compound	space group	system	method	remark	result
gallium arsenide	-	Ta dopant on a Ga site (Ta_{Ga}), charge state 0, 2 unpaired spins, defect concentration 1e20 cm⁻³	HSE06 (partly with r2SCAN force constants) + T-matrix and Boltzmann transport	the same calculation in r2SCAN missed its lab check; leaves out scattering by the defect's spin or reorientation; from a small supercell, whose images affect the defect strongly	mean phonon-defect scattering rate at 0.5 THz (force-constant perturbation only) 0.025 ns⁻¹; mean phonon-defect scattering rate at 1 THz (force-constant perturbation only) 0.49 ns⁻¹; mean phonon-defect scattering rate at 1.5 THz (force-constant perturbation only) 3.7 ns⁻¹; mean phonon-defect scattering rate at 2 THz (force-constant perturbation only) 29 ns⁻¹; mean phonon-defect scattering rate at 3 THz (force-constant perturbation only) 21 ns⁻¹; mean phonon-defect scattering rate at 4 THz (force-constant perturbation only) 2.5 ns⁻¹
4H-SiC	P63mc	Ca on Si's site, 4H polytype, quasi-cubic (k) Si site, charge +1, 3 unpaired electrons, no free-carrier scattering, 1e20 defects/cm³	HSE06 (partly with r2SCAN force constants) + T-matrix and Boltzmann transport	the same calculation in r2SCAN missed its lab check on dopants that give free carriers; the defect's scattering is probably a little low; leaves out scattering by the defect's spin or reorientation; from a small supercell, whose images affect the defect strongly	mean phonon-defect scattering rate at 2 THz (force-constant perturbation only) 1.4 ns⁻¹; mean phonon-defect scattering rate at 3 THz (force-constant perturbation only) 12 ns⁻¹; mean phonon-defect scattering rate at 4 THz (force-constant perturbation only) 180 ns⁻¹; mean phonon-defect scattering rate at 6 THz (force-constant perturbation only) 150 ns⁻¹; mean phonon-defect scattering rate at 8 THz (force-constant perturbation only) 100 ns⁻¹; mean phonon-defect scattering rate at 12 THz (force-constant perturbation only) 97 ns⁻¹
diamond (carbon)	-	Be substitutional (Be_{C}), charge state -2, free-carrier scattering neglected, defect concentration 1 × 10²⁰ cm⁻³	PBEsol (partly with r2SCAN force constants) + T-matrix and Boltzmann transport	the same calculation in r2SCAN missed its lab check on dopants that give free carriers; from a small supercell, whose images affect the defect strongly	mean phonon-defect scattering rate at 4 THz (force-constant perturbation only) 0.060 ns⁻¹; mean phonon-defect scattering rate at 6 THz (force-constant perturbation only) 0.31 ns⁻¹; mean phonon-defect scattering rate at 8 THz (force-constant perturbation only) 1.1 ns⁻¹; mean phonon-defect scattering rate at 12 THz (force-constant perturbation only) 8.2 ns⁻¹; mean phonon-defect scattering rate at 16 THz (force-constant perturbation only) 80 ns⁻¹; mean phonon-defect scattering rate at 24 THz (force-constant perturbation only) 65 ns⁻¹
aluminum nitride	-	interstitial Si atom (Siᵢ), charge state +4, free-carrier scattering neglected, defect concentration 1 × 10²⁰ cm⁻³	HSE06 (partly with r2SCAN force constants) + T-matrix and Boltzmann transport	the same calculation in r2SCAN missed its lab check on dopants that give free carriers; the defect's scattering is probably a little low; rough, as an atom is too loosely held to be harmonic	mean phonon-defect scattering rate at 2 THz (force-constant perturbation only) 10 ns⁻¹; mean phonon-defect scattering rate at 3 THz (force-constant perturbation only) 14 ns⁻¹; mean phonon-defect scattering rate at 4 THz (force-constant perturbation only) 130 ns⁻¹; mean phonon-defect scattering rate at 6 THz (force-constant perturbation only) 150 ns⁻¹; mean phonon-defect scattering rate at 8 THz (force-constant perturbation only) 200 ns⁻¹; mean phonon-defect scattering rate at 12 THz (force-constant perturbation only) 320 ns⁻¹
beta-gallium oxide	-	Sb dopant on a Ga site (Sb_{Ga}), neutral defects on octahedrally coordinated Ga sites at 1×10²⁰ cm⁻³	HSE06 (partly with r2SCAN force constants) + T-matrix and Boltzmann transport	the same calculation in r2SCAN missed its lab check; the longest shear waves are probably too slow	mean phonon-defect scattering rate at 1 THz (force-constant perturbation only) 0.41 ns⁻¹
boron nitride	F4̄3m	interstitial As atom (Asᵢ), charge state -1, free-carrier scattering neglected, defect concentration 1 × 10²⁰ cm⁻³	r2SCAN + T-matrix and Boltzmann transport	this method missed its lab check on dopants that give free carriers; the defect's scattering is probably a little low	mean phonon-defect scattering rate at 3 THz (force-constant perturbation only) 0.19 ns⁻¹; mean phonon-defect scattering rate at 4 THz (force-constant perturbation only) 0.67 ns⁻¹; mean phonon-defect scattering rate at 6 THz (force-constant perturbation only) 5.1 ns⁻¹; mean phonon-defect scattering rate at 8 THz (force-constant perturbation only) 55 ns⁻¹; mean phonon-defect scattering rate at 12 THz (force-constant perturbation only) 150 ns⁻¹; mean phonon-defect scattering rate at 16 THz (force-constant perturbation only) 160 ns⁻¹
c-indium oxide	-	C dopant on an In site (C_{In}), 1×10²⁰ cm⁻³ of C_In defects with charge +1, C2 host site, C relaxed into an interstitial-vacancy-like configuration, phonon scattering by free carriers ignored	r2SCAN + T-matrix and Boltzmann transport	this method missed its lab check on dopants that give free carriers; the defect's scattering is probably a little low; rough, as an atom is too loosely held to be harmonic	mean phonon-defect scattering rate at 0.5 THz (force-constant perturbation only) 0.25 ns⁻¹; mean phonon-defect scattering rate at 1 THz (force-constant perturbation only) 4.6 ns⁻¹; mean phonon-defect scattering rate at 1.5 THz (force-constant perturbation only) 52 ns⁻¹; mean phonon-defect scattering rate at 2 THz (force-constant perturbation only) 99 ns⁻¹; mean phonon-defect scattering rate at 3 THz (force-constant perturbation only) 160 ns⁻¹; mean phonon-defect scattering rate at 4 THz (force-constant perturbation only) 140 ns⁻¹
silicon	-	interstitial Ar atom (Arᵢ), with 1 × 10²⁰ cm⁻³ of charge-neutral defects	PBEsol (partly with r2SCAN force constants) + T-matrix and Boltzmann transport	the same calculation in r2SCAN missed its lab check	mean phonon-defect scattering rate at 1 THz (force-constant perturbation only) 0.074 ns⁻¹; mean phonon-defect scattering rate at 1.5 THz (force-constant perturbation only) 0.38 ns⁻¹; mean phonon-defect scattering rate at 2 THz (force-constant perturbation only) 1.3 ns⁻¹; mean phonon-defect scattering rate at 3 THz (force-constant perturbation only) 27 ns⁻¹; mean phonon-defect scattering rate at 4 THz (force-constant perturbation only) 87 ns⁻¹; mean phonon-defect scattering rate at 6 THz (force-constant perturbation only) 140 ns⁻¹
wurtzite beryllium oxide	P6₃mc	C dopant on a Be site (C_{Be}), defect charge -4, off-center C resembling an interstitial next to a vacancy, scattering by free carriers excluded, 1e20 defects per cm³	r2SCAN + T-matrix and Boltzmann transport	this method missed its lab check on dopants that give free carriers; the defect's scattering is probably a little low	mean phonon-defect scattering rate at 3 THz (force-constant perturbation only) 10 ns⁻¹; mean phonon-defect scattering rate at 4 THz (force-constant perturbation only) 48 ns⁻¹; mean phonon-defect scattering rate at 6 THz (force-constant perturbation only) 270 ns⁻¹; mean phonon-defect scattering rate at 8 THz (force-constant perturbation only) 300 ns⁻¹; mean phonon-defect scattering rate at 12 THz (force-constant perturbation only) 290 ns⁻¹; mean phonon-defect scattering rate at 16 THz (force-constant perturbation only) 350 ns⁻¹
gallium phosphide	-	Zr dopant on a Ga site (Zr_{Ga}), charge state +1, free-carrier scattering neglected, defect concentration 1 × 10²⁰ cm⁻³	r2SCAN + T-matrix and Boltzmann transport	this method missed its lab check on dopants that give free carriers; the defect's scattering is probably a little low	mean phonon-defect scattering rate at 0.5 THz (force-constant perturbation only) 0.034 ns⁻¹; mean phonon-defect scattering rate at 1 THz (force-constant perturbation only) 0.63 ns⁻¹; mean phonon-defect scattering rate at 1.5 THz (force-constant perturbation only) 4.3 ns⁻¹; mean phonon-defect scattering rate at 2 THz (force-constant perturbation only) 23 ns⁻¹; mean phonon-defect scattering rate at 3 THz (force-constant perturbation only) 76 ns⁻¹
gallium nitride	-	Pt dopant on a Ga site (Pt_{Ga}), charge state 0, 3 unpaired spins, defect concentration 1e20 cm⁻³	PBEsol (partly with r2SCAN force constants) + T-matrix and Boltzmann transport	the same calculation in r2SCAN missed its lab check; leaves out scattering by the defect's spin or reorientation	mean phonon-defect scattering rate at 1 THz (force-constant perturbation only) 0.059 ns⁻¹; mean phonon-defect scattering rate at 1.5 THz (force-constant perturbation only) 0.39 ns⁻¹; mean phonon-defect scattering rate at 2 THz (force-constant perturbation only) 2.1 ns⁻¹; mean phonon-defect scattering rate at 3 THz (force-constant perturbation only) 140 ns⁻¹; mean phonon-defect scattering rate at 4 THz (force-constant perturbation only) 49 ns⁻¹; mean phonon-defect scattering rate at 6 THz (force-constant perturbation only) 49 ns⁻¹
wurtzite ZnO	P63mc	Be on Zn's site, neutral, 1e20 defects/cm³	PBEsol (partly with r2SCAN force constants) + T-matrix and Boltzmann transport	the same calculation in r2SCAN missed its lab check; the longest shear waves are probably too slow	mean phonon-defect scattering rate at 0.5 THz (force-constant perturbation only) 0.036 ns⁻¹; mean phonon-defect scattering rate at 1 THz (force-constant perturbation only) 0.39 ns⁻¹
cubic boron arsenide	-	interstitial Cr atom (Crᵢ), with 1 × 10²⁰ cm⁻³ of charge-neutral defects	HSE06 (partly with r2SCAN force constants) + T-matrix and Boltzmann transport	the same calculation in r2SCAN missed its lab check; from a small supercell, whose images affect the defect strongly	mean phonon-defect scattering rate at 1.5 THz (force-constant perturbation only) 0.33 ns⁻¹; mean phonon-defect scattering rate at 2 THz (force-constant perturbation only) 1.2 ns⁻¹; mean phonon-defect scattering rate at 3 THz (force-constant perturbation only) 13 ns⁻¹; mean phonon-defect scattering rate at 4 THz (force-constant perturbation only) 130 ns⁻¹; mean phonon-defect scattering rate at 6 THz (force-constant perturbation only) 110 ns⁻¹; mean phonon-defect scattering rate at 8 THz (force-constant perturbation only) 91 ns⁻¹
indium gallium zinc oxide	R3m	Ca dopant on a Ga site (Ca_{Ga}), ordered model, q = -1, n_def = 1×10²⁰ cm⁻³, without phonon-carrier scattering	PBEsol (partly with r2SCAN force constants) + T-matrix and Boltzmann transport	the same calculation in r2SCAN missed its lab check on dopants that give free carriers; the defect's scattering is probably a little low; the real, disordered material conducts heat much less well	mean phonon-defect scattering rate at 0.5 THz (force-constant perturbation only) 0.0089 ns⁻¹; mean phonon-defect scattering rate at 1 THz (force-constant perturbation only) 0.15 ns⁻¹; mean phonon-defect scattering rate at 1.5 THz (force-constant perturbation only) 0.90 ns⁻¹; mean phonon-defect scattering rate at 2 THz (force-constant perturbation only) 10 ns⁻¹; mean phonon-defect scattering rate at 3 THz (force-constant perturbation only) 44 ns⁻¹; mean phonon-defect scattering rate at 4 THz (force-constant perturbation only) 54 ns⁻¹
indium phosphide	-	Ge dopant on an In site (Ge_{In}), charge state +1, free-carrier scattering neglected, defect concentration 1 × 10²⁰ cm⁻³	HSE06 (partly with r2SCAN force constants) + T-matrix and Boltzmann transport	the same calculation in r2SCAN missed its lab check on dopants that give free carriers; the defect's scattering is probably a little low	mean phonon-defect scattering rate at 0.5 THz (force-constant perturbation only) 0.0080 ns⁻¹; mean phonon-defect scattering rate at 1 THz (force-constant perturbation only) 0.17 ns⁻¹; mean phonon-defect scattering rate at 1.5 THz (force-constant perturbation only) 2.4 ns⁻¹; mean phonon-defect scattering rate at 2 THz (force-constant perturbation only) 18 ns⁻¹; mean phonon-defect scattering rate at 3 THz (force-constant perturbation only) 52 ns⁻¹
diamond-cubic Ge	Fd-3m	interstitial Na, charge +1, no free-carrier scattering, 1e20 defects/cm³	HSE06 (partly with r2SCAN force constants) + T-matrix and Boltzmann transport	the same calculation in r2SCAN missed its lab check on dopants that give free carriers	mean phonon-defect scattering rate at 0.5 THz (force-constant perturbation only) 0.0051 ns⁻¹; mean phonon-defect scattering rate at 1 THz (force-constant perturbation only) 0.099 ns⁻¹; mean phonon-defect scattering rate at 1.5 THz (force-constant perturbation only) 0.72 ns⁻¹; mean phonon-defect scattering rate at 2 THz (force-constant perturbation only) 13 ns⁻¹; mean phonon-defect scattering rate at 3 THz (force-constant perturbation only) 67 ns⁻¹; mean phonon-defect scattering rate at 4 THz (force-constant perturbation only) 50 ns⁻¹
aluminum arsenide	-	interstitial O atom (Oᵢ), charge state -2, free-carrier scattering neglected, defect concentration 1 × 10²⁰ cm⁻³	r2SCAN + T-matrix and Boltzmann transport	this method missed its lab check on dopants that give free carriers; the defect's scattering is probably a little low	mean phonon-defect scattering rate at 0.5 THz (force-constant perturbation only) 0.041 ns⁻¹; mean phonon-defect scattering rate at 1 THz (force-constant perturbation only) 0.72 ns⁻¹; mean phonon-defect scattering rate at 1.5 THz (force-constant perturbation only) 3.9 ns⁻¹; mean phonon-defect scattering rate at 2 THz (force-constant perturbation only) 15 ns⁻¹; mean phonon-defect scattering rate at 3 THz (force-constant perturbation only) 97 ns⁻¹; mean phonon-defect scattering rate at 4 THz (force-constant perturbation only) 140 ns⁻¹
magnesium oxide	-	Na dopant on a Mg site (Na_{Mg}), charge state -1, free-carrier scattering neglected, defect concentration 1 × 10²⁰ cm⁻³	r2SCAN + T-matrix and Boltzmann transport	this method missed its lab check on dopants that give free carriers; the defect's scattering is probably a little low	mean phonon-defect scattering rate at 2 THz (force-constant perturbation only) 0.052 ns⁻¹; mean phonon-defect scattering rate at 3 THz (force-constant perturbation only) 0.30 ns⁻¹; mean phonon-defect scattering rate at 4 THz (force-constant perturbation only) 0.98 ns⁻¹; mean phonon-defect scattering rate at 6 THz (force-constant perturbation only) 5.3 ns⁻¹; mean phonon-defect scattering rate at 8 THz (force-constant perturbation only) 37 ns⁻¹; mean phonon-defect scattering rate at 12 THz (force-constant perturbation only) 82 ns⁻¹
zinc-blende InAs	F-43m	Se on As's site, charge +1, no free-carrier scattering, 1e20 defects/cm³	PBEsol (partly with r2SCAN force constants) + T-matrix and Boltzmann transport	the same calculation in r2SCAN missed its lab check on dopants that give free carriers; the defect's scattering is probably a little low; the host's gap nearly or wholly closes in this functional	mean phonon-defect scattering rate at 0.5 THz (force-constant perturbation only) 0.0086 ns⁻¹; mean phonon-defect scattering rate at 1 THz (force-constant perturbation only) 0.81 ns⁻¹; mean phonon-defect scattering rate at 1.5 THz (force-constant perturbation only) 13 ns⁻¹; mean phonon-defect scattering rate at 2 THz (force-constant perturbation only) 5.4 ns⁻¹
aluminum antimonide	-	Si dopant on a Sb site (Si_{Sb}), charge state -1, free-carrier scattering neglected, defect concentration 1 × 10²⁰ cm⁻³	HSE06 (partly with r2SCAN force constants) + T-matrix and Boltzmann transport	the same calculation in r2SCAN missed its lab check on dopants that give free carriers; the defect's scattering is probably a little low	mean phonon-defect scattering rate at 0.5 THz (force-constant perturbation only) 0.00087 ns⁻¹; mean phonon-defect scattering rate at 1 THz (force-constant perturbation only) 0.026 ns⁻¹; mean phonon-defect scattering rate at 1.5 THz (force-constant perturbation only) 0.43 ns⁻¹; mean phonon-defect scattering rate at 2 THz (force-constant perturbation only) 2.3 ns⁻¹; mean phonon-defect scattering rate at 3 THz (force-constant perturbation only) 2.6 ns⁻¹